Calculated properties

Within rMS-RPBEl, neutral antisite Y on the Al sublattice (Y_{Al}) in AlPd2Y [No. 194] (relative to the pure elements, supercell of 32 atoms) (remark: doubtful: it includes the strain energy of another functional's geometry) is found to have a formation energy of 1.15 eV. A neutral Sb interstitial (Sb_{i}) in C2GeNb4Sb [No. 187] (relative to the pure elements, supercell of 32 atoms) was studied in HSE (remark: doubtful: it includes the strain energy of another functional's geometry), where its formation energy equals 3.70 eV.